the reactant complex of the gas-phase protolysis Ru(OH)Cl(CO)3 + H2O → Ru(OH)2(CO)3 + HCl, singlet by PBE0-D3(BJ)//ωB97X-D3(BJ) (remark: not checked against measurements) → 298 K enthalpy referenced to the isolated reactants -90.7 kJ mol⁻¹